Formula, Symmetry, Method, Remark, top zone-centre optical mode [1/cm]
Cu2SnSSe2, No. 36, PET-MAD-S 1.6 (machine-learned potential), without LO-TO splitting, 278